DFT results

Within DFT-r2SCAN, a neutral Sb vacancy defect (v$_{\mathrm{Sb}}$) (site 1 of 5) in rhombohedral ordered Ga$_{0.6}$In$_{0.4}$Sb in R3m (cell size N$_{atoms}$ = 30) is found to have a DOS near E$_{F}$ (about ±0.4 eV) of 0.160 states/eV per atom.